{"compound": "bare wurtzite ZnO(10-10)", "system": "reaction WF6 → WF5* + F* (dissociative adsorption), 1.34 nm² cell", "method": "transition-state theory on rev-vdW-DF2//r2SCAN+rVV10", "remark": "r2SCAN+rVV10 missed its lab check on barriers", "log10 of the rate constant in s⁻¹ from the adsorbed state at 100 °C": 9.9, "log10 of the rate constant in s⁻¹ from the adsorbed state at 200 °C": 10.6, "log10 of the rate constant in s⁻¹ from the adsorbed state at 300 °C": 11.0, "log10 of the rate constant in s⁻¹ from the adsorbed state at 400 °C": 11.3}
{"compound": "1,3-dimethylimidazol-2-ylidene adsorbed on bare Cu2O(111)", "system": "0.81 intact molecules per nm²", "method": "rev-vdW-DF2//r2SCAN+rVV10", "remark": "at best metastable, as a reacted form is lower in r2SCAN+rVV10", "adsorption energy (negative if bound) [eV]": -2.45}
{"compound": "bare (0001)-oriented ruthenium surface", "system": "ordered monolayer of the amine C4H11N (R-NH2 → RNH2*, R = butyl), 5.29 molecules/nm², 1 per cell", "method": "rev-vdW-DF2", "remark": "this kind of calculation missed its lab check; such tilts were far too large", "tilt angle of the tails relative to the surface normal [°]": 6}
{"compound": "amorphous-phase Ga2O3", "system": "Ga atom (bonded to 5 O at 1.87 to 1.98 Å) (the lower in coupling of 2 such), defect-free, melt-quenched sample 4", "method": "LAK on r2SCAN geometries", "remark": "such values missed their lab check; a learned potential made the glass; the sign means little, as η is near 1", "C_Q(⁷¹Ga) [MHz]": -9.7}
{"compound": "α-Al2O3", "space_group": "R-3c, #167", "system": "platinum atom occupying an aluminum lattice site (PtAl)", "method": "HSE", "remark": "a charge may not be stable; the carriers may be the host's own", "highest stable charge state [e]": 2}
{"compound": "orthorhombic Sr2Pt2Cd", "space_group": "Immm, #71", "system": "relaxed using the r2SCAN functional, a the shortest axis and c the longest", "method": "r2SCAN + Boltzmann transport with a constant mean free path", "remark": "not checked against measurements", "relative resistivity change in a transverse magnetic field (orbital effect, averaged over three axes, B times mean free path of 100 T nm) [%]": 0.90, "relative resistivity change in a transverse magnetic field (orbital effect, averaged over three axes, B times mean free path of 1000 T nm) [%]": 29, "orbital LMR at B × MFP = 100 T nm (mean of three axes) [%]": 0.43, "orbital LMR at B × MFP = 1000 T nm (mean of three axes) [%]": 12}
{"compound": "Sc/Ta co-doped orthorhombic Pbcn ZrO2 with 12.5% Sc and 12.5% Ta on the cation sites", "system": "zero pressure, one Zr24Sc4Ta4O64 SQS", "method": "HSE06 on r2SCAN+rVV10 geometries", "remark": "not checked against measurements", "ΔE vs. Pca2_1 [meV per formula unit]": 0.5}
{"compound": "W-doped Ir(100) (one substitutional W in the topmost layer)", "method": "BEEF-vdW on rescaled rev-vdW-DF2 geometries", "remark": "the same calculation in rev-vdW-DF2 missed its lab check on pure metals; the real surface reconstructs, unlike this one", "substitutional formation energy E_form (W supplied by solid tungsten, Ir removed to solid iridium) [eV]": -0.15, "solute segregation energy (zero at the corresponding site 3.8 Å deep, negative where this site is more stable) [eV]": 0.76}